Relaxed structures from a DFT study of an ordered monolayer of the carboxylic acid C12H24O3 (R-COOH → RCOO* + ½ H2, R = 11-hydroxyundecyl) on bare RuAl(110)

They can include metastable forms, forms that only their symmetry keeps from distorting, and reference structures, such as a clean host or a free molecule. Many lattices were held, and may come from another functional. Learned potentials proposed many of the starting structures, and made any amorphous part.

A slab (12 Al, 24 C, 46 H, 6 O and 12 Ru atoms), relaxed in rev-vdW-DF2 with the first 12 atoms held:
100
Lattice="-5.9535 4.2098 0 -2.9768 -4.2098 0 0 0 42" pbc="T T F"
Ru -2.977 -2.105 1
Al -7.442 0 1
Al -4.465 0 1
Al -1.488 0 1
Ru -5.954 2.105 1
Ru -2.977 2.105 1
Al -4.465 -2.105 3.105
Al -1.488 -2.105 3.105
Ru -5.954 0 3.105
Ru -2.977 0 3.105
Ru 0 0 3.105
Al -4.465 2.105 3.105
Ru -5.928 -2.109 5.218
Al -7.43 -0.001 5.196
Al -4.493 0.012 5.155
Al -1.468 0.003 5.16
Ru -5.977 2.106 5.232
Ru -2.979 -2.101 5.318
Ru -2.987 0.004 7.168
Ru -5.901 0.035 7.32
Al -4.433 2.139 7.265
Ru -5.966 4.188 7.292
Al -7.458 2.073 7.532
Al -4.511 -2.14 7.58
O -1.631 -1.785 9.378
O -5.703 0.025 9.44
O -5.9 3.926 9.432
O -4.571 -1.934 9.479
C -5.018 -0.863 10.036
C -6.707 3.133 10.003
C -4.66 -0.596 11.478
H -4.157 0.391 11.484
C -6.65 2.948 11.501
H -7.349 2.131 11.742
H -3.932 -1.348 11.816
H -5.633 2.604 11.76
H -6.666 0.064 11.938
H -1.919 0.493 11.886
H -3.191 -3.509 12.302
C -1.05 -0.021 12.334
C -5.87 -0.533 12.416
H -6.279 -1.553 12.557
H -5.1 1.09 13.61
H -2.202 -1.161 13.754
C -1.367 -0.431 13.774
C -5.493 0.065 13.77
H -4.66 -0.514 14.211
H -6.455 3.233 14.197
H -7.481 0.711 14.331
H -2.593 1.279 14.283
C -1.745 0.713 14.713
H -3.879 -2.78 14.789
C -6.648 0.123 14.765
H -7.046 -0.899 14.926
H -2.967 -0.496 16.023
H -5.857 1.751 15.951
C -2.124 0.219 16.111
C -6.245 0.725 16.11
H -1.28 -0.357 16.536
H -5.403 0.143 16.532
H -2.27 -2.846 16.705
H -3.354 1.914 16.657
C -7.388 0.767 17.12
C -2.513 1.334 17.082
H -4.645 -2.164 17.179
H -7.787 -0.258 17.259
H -6.595 2.365 18.346
H -3.757 0.124 18.376
C -2.902 0.823 18.47
C -6.986 1.336 18.479
H -2.067 0.23 18.889
H -6.15 0.742 18.894
H -4.102 2.535 19.03
H -3.015 -2.241 19.06
C -3.266 1.941 19.447
C -2.189 -2.851 19.475
H -5.385 -1.571 19.531
H -8.549 0.333 19.583
H -1.363 -1.307 20.745
H -4.534 0.788 20.773
C -3.641 1.441 20.842
C -1.813 -2.314 20.854
H -2.827 0.81 21.239
H -6.98 1.257 21.298
H -3.737 -1.492 21.384
H -4.777 3.179 21.473
H -3.542 -3.195 21.831
C -3.016 -2.223 21.792
C -3.92 2.576 21.829
H -6.024 -0.954 21.864
C -2.638 -1.788 23.204
H -1.919 -0.95 23.157
H -5.126 1.458 23.244
C -4.231 2.106 23.247
H -2.147 -2.618 23.746
O -3.181 1.318 23.823
H -5.34 -2.336 23.934
H -4.457 2.975 23.896
O -3.788 -1.366 23.96
H -3.676 -0.391 24.1

A slab (12 Al, 24 C, 46 H, 6 O and 12 Ru atoms), relaxed in rev-vdW-DF2 with the first 12 atoms held:
100
Lattice="8.9303 0 0 0 4.2098 0 0 0 42" pbc="T T F"
Al 1.488 0 1
Al 4.465 0 1
Al 7.442 0 1
Ru 0 2.105 1
Ru 2.977 2.105 1
Ru 5.954 2.105 1
Ru 0 0 3.105
Ru 2.977 0 3.105
Ru 5.954 0 3.105
Al 1.488 2.105 3.105
Al 4.465 2.105 3.105
Al 7.442 2.105 3.105
Al 1.496 0.002 5.188
Al 4.454 0.003 5.201
Al 7.443 0.003 5.218
Ru 2.969 2.108 5.191
Ru 5.988 2.109 5.243
Ru 8.902 2.103 5.252
Al 4.443 2.111 7.211
Ru 5.876 0.008 7.325
Al 1.512 2.097 7.26
Ru 0.032 4.209 7.311
Ru 3.005 0 7.392
Al 7.432 2.098 7.551
O 5.584 0.075 9.422
O 7.599 2.182 9.424
O 0.129 3.903 9.416
O 3.308 0.08 9.482
C 4.463 0.11 10.031
C 8.44 2.958 10.001
H 0.778 2.005 11.357
C 8.809 2.652 11.432
C 4.528 0.219 11.538
H 7.438 1.014 11.694
H 4.68 1.289 11.782
H 3.04 2.893 11.873
H 0.21 3.581 11.924
H 5.456 3.926 11.854
H 2.449 0.317 12.158
C 7.725 1.935 12.229
H 6.814 2.561 12.253
C 3.328 3.871 12.301
H 0.119 0.964 13.641
C 8.158 1.624 13.66
C 3.657 3.711 13.785
H 4.553 3.065 13.879
H 6.736 0.029 14.014
H 3.954 0.479 14.211
H 2.195 2.162 14.162
H 8.488 2.555 14.159
C 7.062 0.969 14.499
H 6.17 1.627 14.51
C 2.535 3.108 14.626
H 1.657 3.783 14.619
H 8.374 0.007 15.923
C 7.492 0.678 15.935
H 3.85 2.175 16.064
C 2.964 2.84 16.07
H 6.039 3.326 16.305
H 7.834 1.616 16.413
H 1.522 1.275 16.456
H 3.303 3.785 16.535
C 6.393 0.047 16.788
H 5.516 0.725 16.815
C 1.874 2.21 16.933
H 0.994 2.883 16.963
H 7.712 3.269 18.188
C 6.839 3.952 18.218
H 3.208 1.237 18.33
C 2.329 1.911 18.361
H 5.368 2.41 18.59
H 0.883 0.348 18.738
H 7.201 0.671 18.697
H 2.683 2.844 18.84
C 5.743 3.329 19.08
H 4.879 4.021 19.125
C 1.239 1.277 19.222
H 0.362 1.954 19.255
H 7.044 2.283 20.453
C 6.201 2.999 20.5
H 2.563 0.291 20.623
C 1.684 0.964 20.651
H 4.644 1.534 20.874
H 0.248 3.591 21.003
H 6.606 3.909 20.978
H 2.033 1.891 21.142
C 5.086 2.418 21.369
C 0.575 0.322 21.481
H 8.625 0.989 21.512
H 4.274 3.165 21.47
H 6.325 1.231 22.707
C 5.554 2.017 22.763
C 0.991 0.02 22.907
H 1.931 3.639 22.917
H 6.003 2.881 23.285
H 1.176 0.963 23.454
O 4.483 1.449 23.548
O 8.852 3.484 23.526
H 3.896 2.182 23.81
H 0.042 3.504 24.492

A slab (12 Al, 24 C, 46 H, 6 O and 12 Ru atoms), relaxed in rev-vdW-DF2 with the first 12 atoms held:
100
Lattice="8.9303 0 0 0 4.2098 0 0 0 42" pbc="T T F"
Al 1.488 0 1
Al 4.465 0 1
Al 7.442 0 1
Ru 0 2.105 1
Ru 2.977 2.105 1
Ru 5.954 2.105 1
Ru 0 0 3.105
Ru 2.977 0 3.105
Ru 5.954 0 3.105
Al 1.488 2.105 3.105
Al 4.465 2.105 3.105
Al 7.442 2.105 3.105
Al 4.45 0 5.2
Ru 2.978 2.101 5.174
Ru 5.966 2.109 5.208
Al 1.474 4.204 5.232
Al 7.463 4.207 5.24
Ru 8.913 2.109 5.264
Al 1.557 2.092 7.212
Al 4.448 2.106 7.207
Ru 5.881 0.026 7.318
Al 7.386 2.084 7.354
Ru 0.025 4.206 7.423
Ru 3.029 4.185 7.4
O 7.948 2.626 9.084
O 5.643 0.154 9.445
O 0.398 0.878 9.371
O 3.371 4.166 9.503
C 8.8 1.947 9.795
C 4.522 0.098 10.048
H 1.088 3.29 10.778
C 0.304 2.568 11.089
H 8.4 3.185 11.459
C 4.515 0.219 11.559
H 1.641 1.009 11.741
H 6.175 1.596 11.722
H 3.697 0.916 11.818
H 4.2 3.446 11.965
H 6.601 4.123 12.051
C 5.815 0.672 12.214
C 0.846 1.641 12.169
H 0.051 0.956 12.511
H 2.2 3.101 13.003
C 1.381 2.445 13.356
C 5.603 0.916 13.709
H 0.59 3.132 13.716
H 4.813 1.683 13.837
H 7.277 2.261 13.979
H 2.645 0.893 14.185
H 5.203 4.204 14.179
H 7.626 0.578 14.406
C 6.848 1.364 14.469
C 1.874 1.604 14.532
H 1.042 0.983 14.911
H 3.291 3.048 15.301
C 2.438 2.448 15.677
C 6.556 1.679 15.935
H 5.771 2.46 15.986
H 1.677 3.183 15.997
H 8.231 3.02 16.216
H 6.123 0.784 16.425
H 3.658 0.902 16.572
H 8.552 1.35 16.706
C 7.779 2.143 16.723
C 2.891 1.633 16.887
H 2.038 1.031 17.26
H 4.28 3.102 17.659
C 3.438 2.487 18.031
C 7.46 2.508 18.172
H 6.702 3.316 18.186
H 2.663 3.206 18.353
H 0.242 3.8 18.445
H 6.988 1.641 18.675
H 4.707 0.98 18.921
H 0.503 2.132 18.975
C 8.686 2.95 18.967
C 3.904 1.673 19.238
H 3.076 1.029 19.587
H 5.202 3.2 20.051
C 4.398 2.53 20.404
C 8.369 3.362 20.404
H 7.635 4.192 20.39
H 1.2 0.392 20.62
H 3.58 3.191 20.742
H 7.871 2.523 20.928
H 1.398 2.951 21.243
C 0.686 3.793 21.173
H 5.774 1.098 21.267
C 4.907 1.705 21.587
H 4.124 1.003 21.923
H 6.045 3.347 22.438
H 8.605 0.928 22.547
C 0.394 0.087 22.575
C 5.326 2.572 22.759
O 1.649 0.506 23.148
H 4.446 3.09 23.184
H 8.865 3.492 23.185
O 5.941 1.724 23.761
H 1.474 1.029 23.951
H 6.131 2.285 24.535

A slab (8 Al, 12 C, 23 H, 3 O and 8 Ru atoms), relaxed in rev-vdW-DF2 with the first 8 atoms held:
54
Lattice="-2.9768 4.2098 0 -2.9768 -4.2098 0 0 0 42" pbc="T T F"
Ru -2.977 -2.105 1
Al -4.465 0 1
Al -1.488 0 1
Ru -2.977 2.105 1
Al -1.488 -2.105 3.105
Ru -2.977 0 3.105
Ru 0 0 3.105
Al -1.488 2.105 3.105
Ru -2.977 -2.097 5.215
Al -4.478 0.001 5.226
Al -1.478 0.001 5.226
Ru -2.978 2.099 5.213
Al -1.485 -2.036 7.288
Al -1.49 2.025 7.281
Ru -5.884 -0.001 7.404
Ru -3.044 -0.004 7.365
O -3.306 -0.067 9.45
O -5.583 -0.037 9.506
C -4.432 -0.103 10.06
H -1.287 1.751 11.182
C -4.365 -0.309 11.551
C -4.694 -1.767 11.932
H -3.339 -0.072 11.866
H -2.811 2.293 11.9
H -5.058 0.384 12.057
H -1.239 -0.04 13.013
C -4.13 -2.107 13.314
H -3.03 -1.991 13.279
C -1.491 0.696 13.804
H -2.583 0.608 13.962
H -4.484 -1.365 14.057
H -3.862 2.391 14.783
H -5.621 0.399 14.927
C -0.76 0.318 15.092
C -1.096 -1.087 15.588
H -2.185 -1.16 15.779
H -0.997 1.055 15.883
H -3.482 0.591 16.525
H -2.22 2.778 16.647
C -3.307 2.72 16.847
C -3.664 1.319 17.34
H -4.748 1.267 17.555
H -3.501 3.457 17.65
H -3.09 -1.243 18.203
H -1.803 0.935 18.381
C -2.89 0.881 18.584
C -3.261 -0.532 19.032
H -4.341 -0.563 19.269
H -3.09 1.59 19.409
H -1.383 -0.907 20.045
C -2.464 -0.999 20.242
O -2.671 -2.391 20.552
H -3.609 -2.51 20.795
H -2.698 -0.367 21.122

A slab (8 Al, 12 C, 23 H, 3 O and 8 Ru atoms), relaxed in rev-vdW-DF2 with the first 8 atoms held:
54
Lattice="5.9535 0 0 0 4.2098 0 0 0 42" pbc="T T F"
Al 1.488 0 1
Al 4.465 0 1
Ru 0 2.105 1
Ru 2.977 2.105 1
Ru 0 0 3.105
Ru 2.977 0 3.105
Al 1.488 2.105 3.105
Al 4.465 2.105 3.105
Ru 2.986 2.102 5.213
Ru 5.943 2.102 5.212
Al 1.482 4.207 5.228
Al 4.47 4.207 5.222
Al 1.484 2.111 7.228
Al 4.469 2.109 7.317
Ru 0.033 0.001 7.419
Ru 2.943 4.209 7.381
O 2.647 0.045 9.463
O 0.372 0.119 9.519
C 1.527 0.189 10.063
H 3.242 1.886 11.339
C 1.588 0.512 11.545
H 3.721 0.256 11.784
H 0.787 1.243 11.753
C 2.96 1.031 11.982
H 1.312 3.807 12.107
H 4.762 2.698 13.172
C 3.014 1.456 13.449
H 2.295 2.279 13.63
H 5.119 1.059 13.731
C 4.416 1.904 13.865
H 2.686 0.619 14.098
H 0.335 3.607 14.999
C 4.509 2.415 15.303
H 3.825 3.276 15.432
H 0.655 1.967 15.575
C 5.926 2.829 15.702
H 4.146 1.631 15.996
H 1.816 0.396 16.815
C 0.082 3.356 17.133
H 2.199 2.96 17.328
H 5.341 4.207 17.264
C 1.497 3.798 17.504
H 5.697 2.572 17.839
H 3.296 1.418 18.556
C 1.643 0.075 18.948
H 3.794 3.996 19.012
C 3.057 0.58 19.24
H 0.906 0.874 19.154
H 1.387 3.46 19.642
C 3.275 1.046 20.675
H 4.657 2.469 20.659
O 4.62 1.521 20.884
H 2.536 1.82 20.953
H 3.137 0.208 21.38

A slab (8 Al, 12 C, 23 H, 3 O and 8 Ru atoms), relaxed in rev-vdW-DF2 with the first 8 atoms held:
54
Lattice="-2.9768 4.2098 0 -2.9768 -4.2098 0 0 0 42" pbc="T T F"
Ru -2.977 -2.105 1
Al -4.465 0 1
Al -1.488 0 1
Ru -2.977 2.105 1
Al -1.488 -2.105 3.105
Ru -2.977 0 3.105
Ru 0 0 3.105
Al -1.488 2.105 3.105
Ru -2.949 -2.097 5.23
Al -4.479 -0.008 5.19
Al -1.482 0.015 5.188
Ru -3.003 2.111 5.243
Ru -2.989 -0.074 7.237
Ru -5.925 0.003 7.334
Al -1.476 2.057 7.284
Al -4.425 2.124 7.514
O -3.766 1.327 9.17
O -5.522 -0.071 9.465
C -4.399 0.389 9.827
H -3.924 -2.238 10.615
H -2.623 -0.067 10.868
C -3.708 -0.132 11.06
C -4.107 -1.55 11.464
H -2.216 2.616 11.66
H -3.91 0.577 11.887
H -0.551 0.073 12.333
H -2.238 -1.964 12.465
C -3.321 -2.013 12.69
C -0.706 0.79 13.162
H -1.787 0.747 13.399
H -3.481 -1.3 13.522
H -3.081 2.428 14.074
H -4.778 0.395 14.158
C -2.884 -3.86 14.388
C -3.239 3.161 14.888
H -1.342 -1.094 15.127
H -3.041 -3.131 15.207
H -2.657 0.609 15.835
H -4.326 -1.439 15.865
C -2.428 2.741 16.114
C -2.789 1.354 16.643
H -3.862 1.324 16.911
H -2.567 3.489 16.917
H -2.189 -1.201 17.554
H -0.884 0.976 17.597
C -1.959 0.935 17.856
C -2.312 -0.461 18.366
H -3.378 -0.478 18.663
H -2.11 1.668 18.67
H -3.357 3.401 19.288
C -1.45 -0.885 19.546
O -1.647 -2.259 19.928
H -2.576 -2.362 20.21
H -1.631 -0.214 20.41

A slab (20 Al, 24 C, 46 H, 6 O and 20 Ru atoms), relaxed in rev-vdW-DF2 with the first 20 atoms held:
116
Lattice="2.9768 8.4196 0 -5.9535 4.2098 0 0 0 42" pbc="T T F"
Ru -2.977 2.105 1
Ru 0 2.105 1
Al -4.465 4.21 1
Al -1.488 4.21 1
Al 1.488 4.21 1
Ru -2.977 6.315 1
Ru 0 6.315 1
Al -1.488 8.42 1
Al 1.488 8.42 1
Ru -2.977 10.524 1
Ru 0 0 3.105
Al -1.488 2.105 3.105
Ru -2.977 4.21 3.105
Ru 0 4.21 3.105
Al -4.465 6.315 3.105
Al -1.488 6.315 3.105
Al 1.488 6.315 3.105
Ru -2.977 8.42 3.105
Ru 0 8.42 3.105
Al -1.488 10.524 3.105
Ru -0.004 2.095 5.183
Al -4.466 4.207 5.208
Al -1.488 4.21 5.178
Ru -2.957 6.317 5.23
Ru -0.022 6.337 5.22
Al -4.449 8.428 5.195
Al 1.492 8.422 5.242
Ru -2.973 10.535 5.209
Ru -0.003 10.513 5.217
Al -1.506 8.438 5.265
Ru -0.004 4.175 7.25
Al -4.488 6.263 7.236
Al 1.479 6.295 7.242
Al -1.46 2.101 7.282
Ru -2.941 4.158 7.282
Al -1.499 10.508 7.329
Al -1.471 6.363 7.398
Ru -3.038 8.446 7.42
Ru 2.963 8.413 7.423
Ru 0.06 8.452 7.393
O -1.89 5.973 9.194
O -3.136 7.827 9.487
O 0.351 8.186 9.5
O 2.628 8.264 9.504
C -2.685 6.716 9.9
C 1.492 8.057 10.061
H -3.832 4.272 10.394
H 0.982 5.56 10.662
H -2.178 4.233 11.029
C -3.192 4.622 11.227
C -3.155 6.155 11.219
H -4.148 6.585 11.431
C 0.751 6.18 11.55
H -0.33 6.391 11.503
C 1.521 7.51 11.47
H -1.313 10.54 11.734
H 2.574 7.367 11.755
H -2.478 6.526 12.014
H 0.087 3.6 12.1
H 1.076 8.246 12.162
H -2.662 2.176 12.418
C -3.72 4.055 12.541
C -0.723 10.946 12.58
H -4.751 4.419 12.715
H -3.819 9.24 12.737
C 1.089 5.385 12.809
C 0.158 4.193 13.035
H -1.747 8.422 13.133
H -0.865 4.565 13.233
H -3.118 4.444 13.387
H -0.465 1.525 13.531
H 1.049 6.048 13.696
H -0.149 8.526 13.881
C -1.254 10.383 13.899
H -4.344 7.1 13.967
C -1.197 8.859 13.99
H -2.298 10.722 14.049
C 0.601 3.29 14.185
C -0.353 2.129 14.454
H -2.293 6.354 14.53
H -1.359 2.528 14.683
H -0.672 10.816 14.738
H 1.957 7.926 14.928
H 0.706 3.891 15.11
H -0.664 6.441 15.205
C -1.761 8.301 15.296
H -4.848 5.032 15.366
C -1.705 6.776 15.368
H -2.807 8.639 15.423
C 0.102 1.227 15.601
H -2.788 4.271 15.859
C 2.116 8.493 15.867
H -1.193 8.724 16.15
H 1.451 5.835 16.216
H 1.131 8.907 16.153
H 0.212 1.834 16.52
H -1.128 4.321 16.498
C -2.162 4.658 16.687
C -2.223 6.187 16.681
H -2.384 11.322 16.668
H -3.263 6.526 16.852
C 2.582 7.526 16.955
C 1.592 6.382 17.166
H -0.417 10.767 17.321
H 0.605 6.795 17.442
H -1.624 6.583 17.524
O -2.683 2.599 17.942
H 2.732 8.08 17.901
C -2.639 4.038 17.993
H -2.943 9.175 17.989
C -3.94 9.597 18.229
O 1.021 4.342 18.257
H -3.634 4.443 18.271
H -1.934 4.28 18.804
H 1.245 3.713 18.966
H -3.869 10.094 19.216

A slab (20 Al, 24 C, 46 H, 6 O and 20 Ru atoms), relaxed in rev-vdW-DF2 with the first 20 atoms held:
116
Lattice="-8.9303 8.4196 0 -2.9768 -4.2098 0 0 0 42" pbc="T T F"
Ru -2.977 -2.105 1
Al -4.465 0 1
Al -1.488 0 1
Ru -8.93 2.105 1
Ru -5.954 2.105 1
Ru -2.977 2.105 1
Al -10.419 4.21 1
Al -7.442 4.21 1
Al -4.465 4.21 1
Ru -8.93 6.315 1
Al -4.465 -2.105 3.105
Al -1.488 -2.105 3.105
Ru -5.954 0 3.105
Ru -2.977 0 3.105
Ru 0 0 3.105
Al -7.442 2.105 3.105
Al -4.465 2.105 3.105
Ru -8.93 4.21 3.105
Ru -5.954 4.21 3.105
Al -7.442 6.315 3.105
Ru -2.944 -2.098 5.242
Al -4.485 -0.01 5.203
Al -1.466 0.008 5.192
Ru -8.938 2.092 5.207
Ru -5.953 2.104 5.207
Ru -2.986 2.102 5.2
Al -10.433 4.192 5.187
Al -7.428 4.207 5.184
Al -4.464 4.205 5.257
Ru -8.951 6.307 5.254
Ru -2.962 0.036 7.247
Ru -8.919 4.223 7.24
Al -4.489 -2.056 7.266
Al -7.438 2.142 7.266
Al -4.481 2.08 7.3
Ru -11.897 4.22 7.341
Al -7.429 6.333 7.341
Ru -5.994 -0.004 7.425
Ru -5.94 4.217 7.417
Al -10.4 6.328 7.54
O -3.181 -3.78 9.428
O -1.854 -1.96 9.39
O -6.319 0.236 9.516
O -5.612 4.261 9.501
C -2.712 -2.73 9.968
C -7.469 0.307 10.07
H -3.527 -0.248 10.733
H -7.313 2.888 10.656
H -8.999 2.391 10.904
H -4.316 -2.63 11.333
C -3.259 -2.314 11.311
C -7.987 2.353 11.351
C -7.545 0.879 11.462
C -3.129 -0.817 11.596
H -2.061 -0.551 11.675
H -6.557 0.809 11.943
H -7.805 5.061 11.869
H -2.751 -2.91 12.096
H -5.303 4.521 12.058
H -9.466 4.569 12.209
H -4.063 1.678 12.331
C -8.433 4.526 12.608
H -4.956 -0.668 12.738
C -7.985 3.067 12.7
C -3.886 -0.414 12.861
H -6.967 3.025 13.135
C -3.75 1.068 13.205
H -8.218 7.251 13.174
H -2.682 1.306 13.373
H -8.642 2.525 13.411
H -9.867 6.76 13.583
H -3.531 -1.02 13.718
C -8.816 6.699 13.927
H -4.542 3.593 13.954
C -8.368 5.238 13.958
H -5.633 1.306 14.246
H -7.329 5.187 14.342
C -4.557 1.483 14.437
H -2.581 -3.224 14.552
H -8.986 4.686 14.695
C -4.343 2.944 14.828
H -1.248 0.496 14.99
H -6.253 -1.109 15.08
C -3.166 -3.788 15.306
H -4.289 0.84 15.295
C -8.681 7.378 15.29
H -8.032 1.289 15.47
H -10.602 3.104 15.618
H -6.279 3.28 15.728
H -2.824 -1.097 15.937
C -5.213 3.408 15.996
H -9.265 6.81 16.041
H -4.474 -1.566 16.403
C -7.931 0.656 16.375
C -2.993 -3.13 16.675
C -3.41 -1.66 16.688
H -6.881 0.769 16.705
H -5.033 2.753 16.87
H -8.676 3.274 16.859
H -10.868 5.205 16.996
H -6.941 5.292 17.123
H -0.613 0.523 17.422
C -5.891 5.408 17.456
C -8.601 2.669 17.782
O -3.563 0.385 17.927
C -3.2 -1.008 18.041
H -7.562 2.784 18.144
H -2.142 -1.111 18.353
H -5.783 4.797 18.375
H -10.604 3.146 18.464
H -3.825 -1.508 18.807
H -3.373 0.824 18.776
C -9.563 3.24 18.814
O -9.369 4.648 19.043
H -8.436 4.789 19.291
H -9.479 2.681 19.769

A slab (20 Al, 24 C, 46 H, 6 O and 20 Ru atoms), relaxed in rev-vdW-DF2 with the first 20 atoms held:
116
Lattice="2.9768 8.4196 0 -5.9535 4.2098 0 0 0 42" pbc="T T F"
Ru -2.977 2.105 1
Ru 0 2.105 1
Al -4.465 4.21 1
Al -1.488 4.21 1
Al 1.488 4.21 1
Ru -2.977 6.315 1
Ru 0 6.315 1
Al -1.488 8.42 1
Al 1.488 8.42 1
Ru -2.977 10.524 1
Ru 0 0 3.105
Al -1.488 2.105 3.105
Ru -2.977 4.21 3.105
Ru 0 4.21 3.105
Al -4.465 6.315 3.105
Al -1.488 6.315 3.105
Al 1.488 6.315 3.105
Ru -2.977 8.42 3.105
Ru 0 8.42 3.105
Al -1.488 10.524 3.105
Ru -2.959 2.112 5.239
Ru 0.004 2.093 5.239
Al -4.47 4.188 5.235
Al -1.493 4.21 5.191
Al 1.485 4.202 5.19
Ru -3.001 6.302 5.226
Ru 0.01 6.323 5.177
Al -1.486 8.419 5.205
Al 1.507 8.414 5.225
Ru -2.979 10.521 5.203
Al -1.456 6.378 7.23
Ru -0.019 4.263 7.256
Al 1.474 6.306 7.308
Ru 0.023 8.391 7.31
Ru -3.005 8.455 7.297
Al -1.494 10.519 7.293
Al -1.483 2.128 7.354
Ru -2.951 4.232 7.362
Al -4.519 6.303 7.385
Ru -2.991 12.553 7.384
O -2.072 1.497 9.092
O -4.06 6.701 9.179
O -2.804 4.848 9.446
O -0.222 0.277 9.527
C -1.195 0.974 9.92
C -3.23 5.967 9.858
H -2.121 8.447 10.241
H -0.736 3.373 10.676
H -3.72 8.458 10.989
C -2.69 6.56 11.137
C -2.688 8.092 11.126
H -1.675 6.153 11.285
C -1.343 1.393 11.353
C -0.563 2.715 11.548
H 0.515 2.486 11.562
H 0.565 9.978 11.559
H -1.656 10.651 11.564
H -3.301 6.184 11.981
H 2.025 9.032 12.024
H 0.12 5.238 12.187
H -3.239 10.518 12.332
C -2.089 8.689 12.395
C -2.179 10.215 12.439
H -1.031 8.375 12.493
H -1.994 3.84 12.706
C -0.957 3.468 12.817
H -4.237 4.364 12.957
C -0.013 4.636 13.109
H -2.608 8.274 13.282
H 0.99 4.237 13.353
H 0.636 7.287 13.623
H -0.966 2.778 13.684
C -1.609 10.797 13.732
C -4.72 3.895 13.838
H -5.79 4.17 13.782
H -0.543 10.513 13.828
H -1.476 5.966 13.986
C -0.485 5.545 14.243
H -3.713 6.444 14.345
C 0.485 6.686 14.543
H -2.125 10.329 14.595
H 1.475 6.266 14.802
H 1.154 9.304 14.991
H 0.654 2.074 15.103
C -4.122 4.471 15.12
H -3.058 4.177 15.198
H -0.638 4.95 15.163
C -4.239 5.991 15.209
H -0.983 8.006 15.422
C 0.016 7.6 15.675
H -3.198 8.529 15.686
C 0.978 8.755 15.938
H -4.631 4.018 15.996
H -1.329 2.987 16.231
H 1.959 8.345 16.246
H 1.122 4.217 16.381
C -3.677 6.587 16.501
C -3.784 8.113 16.529
H -2.621 6.281 16.62
H -0.105 7.001 16.597
H -0.486 10.154 16.689
C 0.496 9.745 16.999
H -2.616 10.45 17.15
C -1.494 2.475 17.197
H -4.222 6.162 17.366
H -0.514 2.074 17.512
C -3.281 8.724 17.83
O -3.281 10.164 17.806
H -2.937 3.914 17.932
H 0.33 9.214 17.955
H -2.266 8.344 18.066
C -1.943 3.512 18.209
O -0.956 4.563 18.207
H -3.951 8.45 18.659
H -1.206 5.235 18.867
H -2.028 3.059 19.215
